Calculated properties

With GAM, we obtain for ordered ZrRhSb0.25As0.75 (P-43m) a longitudinal speed of sound in a polycrystal of 5.026 km/s, a transverse speed of sound in a polycrystal of 2.631 km/s and an elastic Debye temperature of 325.1 K.
With DFT (PBEsol), we obtain for ordered ZrTe1.5Se0.5 (Cm) a longitudinal speed of sound in a polycrystal of 4.162 km/s, a transverse speed of sound in a polycrystal of 2.325 km/s and an elastic Debye temperature of 265.6 K.
Calculations on bcc Mo with EAM (force field) yield a longitudinal speed of sound in a polycrystal of 6.465 km/s, a transverse speed of sound in a polycrystal of 3.483 km/s and an elastic Debye temperature of 463.0 K. As measured, Mo (Im-3m) has a longitudinal speed of sound of 6.37 km/s (bcc, at 2.25 MHz), a transverse speed of sound of 3.569 km/s (cubic, 0 K) and a Debye temperature of 459 K (b.c.c., 0 K).
Calculations on VCrMnSi (F-43m) with PET-OMat-S (machine-learned potential) yield a longitudinal speed of sound in a polycrystal of 7.289 km/s, a transverse speed of sound in a polycrystal of 4.182 km/s and an elastic Debye temperature of 606.4 K.
Calculations on ordered Ga0.5Al0.5Sb0.25P0.75 (Pm) with SevenNet-0 (machine-learned potential) yield a longitudinal speed of sound in a polycrystal of 5.443 km/s, a transverse speed of sound in a polycrystal of 2.797 km/s and an elastic Debye temperature of 330.1 K.
With PET-MAD-S 1.6+D3(BJ) (machine-learned potential), we obtain for TaOsSb (F-43m) a longitudinal speed of sound in a polycrystal of 4.718 km/s, a transverse speed of sound in a polycrystal of 2.510 km/s and an elastic Debye temperature of 310.2 K.
With DFT (PBEsol), we obtain for CrFeSi (F-43m) a longitudinal speed of sound in a polycrystal of 7.671 km/s, a transverse speed of sound in a polycrystal of 4.047 km/s and an elastic Debye temperature of 582.6 K.
Calculations on Cs2ZnSnTe2Se2 (C2) with DFT (PBEsol) yield a longitudinal speed of sound in a polycrystal of 2.445 km/s, a transverse speed of sound in a polycrystal of 1.341 km/s and an elastic Debye temperature of 137.2 K.
Calculations on Co3Tl2O8 (C2/m) with DFT (r2SCAN) yield a longitudinal speed of sound in a polycrystal of 5.535 km/s, a transverse speed of sound in a polycrystal of 2.689 km/s and an elastic Debye temperature of 404.8 K.
Calculations on TiV4Mo (Cmmm) with DFT (PBEsol) yield a longitudinal speed of sound in a polycrystal of 6.174 km/s, a transverse speed of sound in a polycrystal of 2.844 km/s and an elastic Debye temperature of 397.4 K.
Calculations on Mg2ZnV2O8 (C2/m) with DFT (PBEsol) yield a longitudinal speed of sound in a polycrystal of 7.081 km/s, a transverse speed of sound in a polycrystal of 3.834 km/s and an elastic Debye temperature of 573.3 K.
With DFT (PBEsol), we obtain for ordered GaP0.4As0.4Sb0.2 (C2) a longitudinal speed of sound in a polycrystal of 5.075 km/s, a transverse speed of sound in a polycrystal of 2.958 km/s and an elastic Debye temperature of 345.6 K.
Calculations on BaSr2Mg3O6 (C2) with HSEsol yield a longitudinal speed of sound in a polycrystal of 5.889 km/s, a transverse speed of sound in a polycrystal of 3.109 km/s and an elastic Debye temperature of 415.8 K.
Calculations on WMnFeAl (F-43m) with MACE-MPA-0 (machine-learned potential) yield a longitudinal speed of sound in a polycrystal of 5.638 km/s, a transverse speed of sound in a polycrystal of 2.876 km/s and an elastic Debye temperature of 410.9 K.
With MACE-MPA-0+D3(BJ) (machine-learned potential), we obtain for In3Ga3P2Sb2As2 (C2) a longitudinal speed of sound in a polycrystal of 4.256 km/s, a transverse speed of sound in a polycrystal of 2.216 km/s and an elastic Debye temperature of 247.3 K.
Calculations on Nb5VCoRh (Pmm2) with DFT (PBEsol) yield a longitudinal speed of sound in a polycrystal of 6.116 km/s, a transverse speed of sound in a polycrystal of 3.187 km/s and an elastic Debye temperature of 424.1 K.
Calculations on Sc4Sb2PS (Cmmm) with hybrid DFT (HSE06) yield a longitudinal speed of sound in a polycrystal of 5.754 km/s, a transverse speed of sound in a polycrystal of 3.365 km/s and an elastic Debye temperature of 396.8 K.
With PET-OMAD-S (machine-learned potential), we obtain for MgZrPtPd (F-43m) a longitudinal speed of sound in a polycrystal of 4.322 km/s, a transverse speed of sound in a polycrystal of 1.924 km/s and an elastic Debye temperature of 251.9 K.
Calculations on Sr5PbTe6 (P-31m) with DFT (PBEsol) yield a longitudinal speed of sound in a polycrystal of 3.418 km/s, a transverse speed of sound in a polycrystal of 1.918 km/s and an elastic Debye temperature of 192.1 K.
With DFT (PBEsol), we obtain for YSc2GaO (Cmcm) a longitudinal speed of sound in a polycrystal of 5.987 km/s, a transverse speed of sound in a polycrystal of 3.551 km/s and an elastic Debye temperature of 451.2 K.
With DFT (r2SCAN), we obtain for In3Al2Ga2P2As5 (Cm) a longitudinal speed of sound in a polycrystal of 5.072 km/s, a transverse speed of sound in a polycrystal of 2.882 km/s and an elastic Debye temperature of 329.1 K.
Calculations on In3Al3GaP2As5 (Cm) with MACE-MPA-0 (machine-learned potential) yield a longitudinal speed of sound in a polycrystal of 4.905 km/s, a transverse speed of sound in a polycrystal of 2.559 km/s and an elastic Debye temperature of 291.3 K.
With DFT (PBEsol), we obtain for Ti2TaSi4Ge2 (C2) a longitudinal speed of sound in a polycrystal of 7.010 km/s, a transverse speed of sound in a polycrystal of 4.392 km/s and an elastic Debye temperature of 590.7 K.
With SevenNet-l3i5 (machine-learned potential), we obtain for Ga3AlIn2Sb3As3 (P1) a longitudinal speed of sound in a polycrystal of 3.852 km/s, a transverse speed of sound in a polycrystal of 2.023 km/s and an elastic Debye temperature of 220.0 K.